compound & symmetry & system & functional & remark & M_tot per cell [μB] & maximum spin magnetic moment on a single atom [μB] \\
\hline
trigonal Sr2H3I & P-3m1 & S_I center, sublattice concentration 1/4 & PBE+D3 & doubtful: the moment doesn't fit the electron count, so bands are partly filled on this k-mesh & 0.547 & 0.096 \\
monoclinic magnesium tin oxide MgSnO2 & Pm & Al_Mg center (site 2 of 3), sublattice concentration 1/6 & PBE+D3(BJ) & doubtful: the moment doesn't fit the electron count, so bands are partly filled on this k-mesh & 0.523 & 0.037 \\